r²SCAN-D4//PBE0-D3(BJ) run on the gas-phase reaction SiMe3(CF3) → SiMe2(CF3) + Me finished: bond dissociation energy at 298 K (as an enthalpy) = 362.7 kJ/mol
ωB97M-V//r²SCAN+rVV10 run on amorphous Si3N4 with 4.3 NH2 and 4.3 NH per nm², pivalic acid adsorbed, 1.16 nm² cell (remark: not checked against measurements; one patch of a glass that a learned potential made; the slab has a lower form) finished: energy change on adsorption of the intact molecule (negative if bound) = -1.02 eV
r²SCAN + SOC + Boltzmann transport with a constant relaxation time run on L12 Pt3In in Pm-3m, r2SCAN structure (remark: the same calculation in r2SCAN missed its lab check on Hall coefficients for a constant mean free path) finished: ordinary R_H at 295 K (low-field limit, negative if electron-like) = 2.69 ×10⁻¹⁰ m³/C
RPBE at r²SCAN's lattice run on alpha-quartz SiO2 in P3221, trigonal, defect pair of B incorporated on the Si sublattice and C incorporated on the O sublattice, charge +1, C1 symmetry, local vibrational mode: the 3rd highest of 4 (remark: its lab check passed, but had no case like this) finished: mode frequency (harmonic) = 1272 cm^-1
DFT-HSE06 run on HfO2 in the tetragonal P42/nmc structure with Gd replacing 12.5% of the cations, charge-balanced by vacancies on 3.12% of the O sites, cell and ions relaxed to zero stress, single Hf28Gd4O62 SQS cell (remark: not checked against measurements; the tetragonal cell is distorted, and is tetragonal only on average; the cell is held, and may deform if free) finished: direction-averaged optical permittivity = 4.35
DFT-r2SCAN run on cubic Y2O3, interstitial Mg atom, most stable configuration on the diffusion path (remark: a rival form or path lies close; not checked against measurements) finished: lowest eigenvalue of the elastic dipole tensor in charge state +2, with the Fermi level at the VBM (positive for lattice expansion) = 8.3 eV, elastic dipole tensor, middle principal component, q = +2, E_F at VBM, positive if the defect expands the lattice = 9.3 eV, P_1 in the +2 charge state for E_F = E_v (elastic dipole principal values ordered P_1 ≥ P_2 ≥ P_3, positive for dilatation of the crystal) = 11.6 eV
PBE0-D3(BJ)//ωB97X-D3(BJ) run on gas-phase reaction WF6 + SiH3OH → W(OSiH3)F5 + HF, second reactant: a molecular model of a lone silanol, in its smallest model; surface modeled: silica (remark: not checked against measurements) finished: activation enthalpy ΔH‡ at 298 K for the singlet pathway from isolated reactants = 54.6 kJ/mol
rev-vdW-DF2//r²SCAN+rVV10 run on bare W(110) surface, reaction [CH3O3S]* + HfCl4 → Cl* + [CH3O3S]HfCl3* at a full inhibitor layer of methanesulfonic acid (bound by MeSO3H → CH3SO3* + ½ H2; 6.1 per nm²), less one molecule per cell,, simulation cell cross-section 1.48 nm² (remark: not checked against measurements) finished: ΔE_r for forming the adsorbed products from the non-interacting reactants = -0.43 eV